{"compound": "TaBiCa₂O₆", "space_group": "P4/mmm", "system": "on the lattice of Sr2BiTaO6", "method": "DFT (LDA)", "⟨dNN⟩ [Å]": 2.208, "⟨d⟩ from the Ca site to its 12 NNs [Å]": 2.967}
{"compound": "Co₇Mo₃Nb₃", "space_group": "R3m", "system": "+2% uniaxial strain along [0001]", "method": "DFT-PBE", "mean density of states in a window of roughly ±0.4 eV centred on EF [states/eV per atom]": 1.308, "E_strained − E_unstrained [meV/atom]": 6.038, "axial stress under uniaxial loading (tensile positive) [GPa]": 7.195}
{"compound": "PtZnOSe", "space_group": "R3m", "method": "PET-OMat-S (machine-learned potential)", "elastic stiffness coefficient c44 [GPa]": 22.66, "VRH Poisson's ratio": 0.405}
{"compound": "TaNb₃As₂Bi₂", "space_group": "Cm", "method": "DFT-PBEsol", "cell volume per atom [Å^3/atom]": 20}
{"compound": "Mg3Zn5Te8", "space_group": "Pm", "method": "DFT-r2SCAN", "E_form [eV per atom]": -0.7}
{"compound": "In3GaTe2Se2", "space_group": "P3m1", "system": "+0.5% uniaxial strain along [1-100]", "method": "SevenNet-0+D3(BJ) (machine-learned potential)", "E_strained − E_unstrained [meV/atom]": 0.091, "axial stress under uniaxial loading (tensile positive) [GPa]": 0.189}
{"compound": "AuLiSe", "space_group": "P6₃/mmc", "method": "DFT-PBEsol", "cell volume per atom [Å^3/atom]": 19}
{"compound": "AgNaK₄Cl₆", "space_group": "Cmmm", "system": "+1.12% shear strain between [010] and [001]", "method": "revPBE+D3(BJ)", "electron band mass [m_e]": 0.54}
{"compound": "baddeleyite-type TiO2", "space_group": "P21/c", "system": "+1.6% biaxial strain in the (001) plane", "method": "PET-OMat-S (machine-learned potential)", "remark": "doubtful: it relaxed to a cell whose proportions differ from the given one's by over 8%", "E_strained − E_unstrained [meV/atom]": -11.41, "average of the two in-plane principal stresses (tension taken as positive) [GPa]": -4.330}
{"compound": "indium(I) bromide", "system": "nanosheet", "method": "DFT-PBE", "⟨dNN⟩ [Å]": 3.023, "thickness t measured between outermost atomic centres [Å]": 3.420, "cell parameter a [Å]": 4.657, "⟨d⟩ from the Br site to its 5 NNs [Å]": 3.258}
{"compound": "molybdenum monoarsenide", "space_group": "I4₁md", "method": "DFT-PBE", "E_form [eV per atom]": -0.1}
{"compound": "TiTaN₂", "space_group": "P4/mmm", "method": "DFT (LDA)", "Fermi-surface average of vF [10⁵ m/s]": 9.012}